r2SCAN on r2SCAN+rVV10 geometries gives the reaction Si-Si + CH3OH → Si-OCH3 + H-Si of one molecule with one Si-Si bond in a-Si:H supercell of composition H$_{12}$Si$_{108}$ (hydrogen atomic fraction 10%) (at one 2.45 Å bond picked for a low transition state, with the attacked Si bonded to 1 H and 3 Si, and the leaving Si to 4 Si at angles of 109°, 119° and 122° to the bond) (remark: barely checked against measurements; a learned potential made the glass; some cells of the glass have a lower form; probably about 0.2 eV too low, to judge by coupled cluster on molecules) an E$_{TS}$ (vs. free gas + empty glass) of 1.02 eV.

r2SCAN on r2SCAN+rVV10 geometries predicts that the reaction Si-O + NH3 → Si-NH2 + H-O of one molecule with one Si-O bond in Y$_{2}$Si$_{2}$O$_{7}$ with an amorphous structure (one reaction site chosen for a low transition state: 1.61 Å bond, attacked Si 4-fold coordinated by O, leaving O linked to 1 Si and 2 Y, making angles of 88° and 141° with the bond) (remark: barely checked against measurements; a learned potential made the glass; other bonds change too; probably about 0.2 eV too low, to judge by coupled cluster on molecules; the search is unsure in glasses with a metal; the highest of 2 saddles; the attacked bond doesn't fully break) has an E$_{TS}$ (vs. free gas + empty glass) of 0.69 eV.

r2SCAN on r2SCAN+rVV10 geometries gives the reaction Ta-O + H2S → Ta-SH + H-O of one molecule with one Ta-O bond in Ta$_{2}$O$_{5}$ with an amorphous structure (at one Ta–O–Ta linkage of 133°, 1.94 Å breaking bond selected for a low-energy final state, target Ta bonded to 6 O, leaving O to 2 Ta) (remark: barely checked against measurements; a learned potential made the glass; other bonds change too; probably about 0.2 eV too low, to judge by coupled cluster on molecules; the search is unsure in glasses with a metal; the attacked bond doesn't fully break; a higher saddle may lie on the way) an E$_{TS}$ (vs. free gas + empty glass) of 4.18 eV.

r2SCAN on r2SCAN+rVV10 geometries predicts that the reaction Si-O + CH3OH → Si-OCH3 + H-O of one molecule with one Si-O bond in borophosphosilicate glass with three B and two P to 14 Si (modelled as Si28B6P4O75) (mean over 3 typical bonds) (remark: barely checked against measurements; the glass is a bond-switching model; probably about 0.2 eV too low, to judge by coupled cluster on molecules; at some sites a higher saddle may lie on the way) has an E$_{TS}$ (vs. free gas + empty glass) of 2.05 eV and an activation energy E$_{a}$ from the lowest-energy pre-reaction state at the bond of 1.57 eV.

rev-vdW-DF2 on r2SCAN+rVV10 geometries gives the reaction Si-N + H2 → Si-H + H-N of one molecule with one Si-N bond in amorphous Si4O5N2 (at one 1.74 Å bond picked as typical, with the attacked Si bonded to 2 O and 2 N, and the leaving N to 3 Si at angles of 115° and 126° to the bond) (remark: barely checked against measurements; a learned potential made the glass; probably about 0.2 eV too low, to judge by coupled cluster on molecules; the highest of 3 saddles) an E$_{TS}$ (vs. free gas + empty glass) of 2.62 eV and an activation energy E$_{a}$ from the lowest-energy pre-reaction state at the bond of 2.57 eV.

RPBE//r2SCAN+rVV10 predicts that the etch step (*N)SiF3 + HF(g) + H2O(g) → *NH + H2O(g) + SiF4(g) (HF breaking the last Si-N back bond, with H2O as the proton's relay; once the site has reacted with 2 HF) on amorphous Si$_{3}$N$_{4}$ with NH$_{2}$ and NH surface densities of 4.3 and 4.3 nm⁻² (at the silicon atom originally bound to fluorine at 1.58, 1.58 and 1.58 Å and to nitrogen at 1.67 Å, with the 1.67 Å bond being cleaved, 1.16 nm² slab model) (remark: r2SCAN+rVV10 missed its lab check on barriers; its edge-sharing tetrahedra may be unusually reactive; one patch of a glass that a learned potential made; one site of one small amorphous model; the surface is metastable, as it has a lower form) has a TS energy relative to isolated reactants of 1.04 eV and a backward barrier from the surface-bound products of 1.51 eV.

r2SCAN on r2SCAN+rVV10 geometries gives the reaction Si-O + CH3OH → Si-OCH3 + H-O of one molecule with one Si-O bond in amorphous organosilicate dielectric (SiCOH) containing one -CH3 group per silicon atom (simulated as Si$_{22}$C$_{22}$O$_{33}$H$_{66}$) (scissile bond of 1.63 Å chosen to give a low-energy transition structure, attacked Si center bearing 3 O and 1 C, departing O 2-fold coordinated by Si with a bond angle of 132°) (remark: barely checked against measurements; the glass is a bond-switching model; probably about 0.2 eV too low, to judge by coupled cluster on molecules; the highest of 2 saddles) an E$_{TS}$ (vs. free gas + empty glass) of 1.29 eV and an activation energy E$_{a}$ from the lowest-energy pre-reaction state at the bond of 1.53 eV.

rev-vdW-DF2 on r2SCAN+rVV10 geometries gives the reaction C=C + NH3 → C(NH2)-CH of one molecule with one C=C bond in a-C:H with 36 at.% H (modeled as C$_{96}$H$_{54}$) (at one 1.35 Å bond picked for a low transition state and for a low product, with the attacked C bonded to 1 H and 2 C, and the double bond's other C to 1 H and 2 C at angles of 118° and 126° to the bond) (remark: barely checked against measurements; the glass is a bond-switching model; probably about 0.2 eV too low, to judge by coupled cluster on molecules) an E$_{TS}$ (vs. free gas + empty glass) of 1.61 eV and an activation energy E$_{a}$ from the lowest-energy pre-reaction state at the bond of 2.00 eV.